Calculated properties

The (100) surface of RhPt2B in Pmmn (8.3 Å film) was studied in r²SCAN, where its mean nearest-neighbour (NN) spacing equals 2.037 Å, its film thickness (nucleus to nucleus) equals 6.741 Å and its min. internuclear distance equals 1.924 Å.